{"formula": "Sn₄S₄Te₃Se", "sg": "P3m1", "case": "atomically thin sheet, 2 layers", "xc": "PBE+D3(BJ)", "mean NN distance [Å]": 2.711, "vertical height h between the lowest and highest atoms [Å]": 9.510, "average spacing between neighboring layers [Å]": 6.165}